According to optB88-vdW//rev-vdW-DF2, SiN(CH$_{3}$)$_{2}$* on Mo(111) (remark: the same calculation in rev-vdW-DF2 missed its lab check) has a formation energy referenced to gas-phase CH$_{4}$, NH$_{3}$, SiH$_{4}$ and H$_{2}$ of -0.85 eV. At the DD-PBE0 level, F on O's site in amorphous InGaZnO4 of low density (5.53 g/cm³) (at an O site originally bonded to Zn at 1.82 Å, Ga at 1.90 Å, In at 2.21 Å, In at 2.49 Å, Fermi level at the conduction band minimum, against ½F2 and ½O2) (remark: a learned potential made the glass; not checked against measurements; one site in one model; includes a lasting rearrangement of the glass) shows a formation energy of the defect in the -1 charge state of 0.31 eV. According to optB88-vdW//rev-vdW-DF2, CH$_{3}$C(CH$_{2}$)C(CH$_{2}$)(CH$_{3}$)O* on Ru(0001) (remark: the same calculation in rev-vdW-DF2 missed its lab check) has an energy of formation from CH$_{4}$(g), H$_{2}$O(g) and H$_{2}$(g) of 4.00 eV. At the HSE06 (relaxed in HSE06) level, a-In-Ga-Zn-O (In:Ga:Zn = 1:3:2) containing an O_i defect (at a site where it rests at charge 0 as a peroxide ion, with O bonded to Ga at 1.87 Å, Zn at 2.05 Å, and O bonded to Zn at 2.07 Å, In at 2.14 Å, Fermi level at the conduction band minimum, against ½O2) (remark: a learned potential made the glass; not checked against measurements, and a related check on crystals missed; one site in one model; a lower form of another sort isn't counted) shows a formation energy of the defect in the -1 charge state of 0.40 eV. According to DFT-r2SCAN, the Ir adatom on fcc Ir(331) (ideal cut) (remark: not checked against measurements; may include the magnetism of the slab's underside; uses lower magnetic states in which it wasn't relaxed) has a formation energy E$_{f}$, bulk reference of 0.81 eV. At the r2SCAN+rVV10//rev-vdW-DF2 level, the cyclo[C(O)CCHCHCHCCH$_{2}$CH$_{2}$] surface species on rhodium (211) (remark: the same calculation in rev-vdW-DF2 missed its lab check; the slab's lower magnetic state isn't used) shows an energy of formation from H$_{2}$O(g), CH$_{4}$(g) and H$_{2}$(g) of 7.91 eV. At the r2SCAN+rVV10//rev-vdW-DF2 level, SiH$_{3}$SiH$_{2}$SiH$_{2}$ on Si-terminated tetragonal MoSi$_{2}$(112) (remark: the same calculation in rev-vdW-DF2 missed its lab check) shows a formation energy w.r.t. SiH$_{4}$(g) + H$_{2}$(g) of -1.05 eV. At the rev-vdW-DF2 level, CH$_{2}$C(CH$_{2}$)NH adsorbed on the (010) surface of NiSi with mixed Ni/Si termination (lattice parameters b < a < c) (remark: this method missed its lab check) shows an energy of formation from CH$_{4}$(g), NH$_{3}$(g) and H$_{2}$(g) of 1.68 eV. At the DFT-r2SCAN level, one F atom replacing one O atom in amorphous In-Ga-Zn oxide (In:Ga:Zn atomic ratio 3:2:1) (relative to half a molecule each of F$_{2}$ and O$_{2}$, electron chemical potential at the CBM, O site with original nearest neighbours Ga at 1.86, 1.95 Å and In at 2.15 Å) (remark: a learned potential made the glass; not checked against measurements; one site in one model) shows a formation energy of the defect in the -1 charge state of 1.07 eV. According to optB88-vdW//rev-vdW-DF2, Co(tmeda)(C2H4) adsorbed on Co(0001) (tmeda: tetramethylethylenediamine) (remark: the same calculation in rev-vdW-DF2 missed its lab check) has a formation energy w.r.t. Co(s) + CH$_{4}$(g) + NH$_{3}$(g) + H$_{2}$(g) of 6.11 eV.